Calculated properties

| formula | space group | method | real relative permittivity (n² − k²) at 633 nm | imaginary part of the dielectric constant at a wavelength of 633 nm |
|---|---|---|---|---|
| TaVPd | P4/nmm, tetragonal | r²SCAN | 4.8 | 30 |
| SnVS2 | R-3m, rhombohedral | r²SCAN | 0.72 | 6.9 |
| Ta5Nb4Rh | P4/mmm, tetragonal | r²SCAN | -10 | 18 |
| Y2Ni2Cu3 | C2/m, monoclinic | r²SCAN | -5.4 | 19 |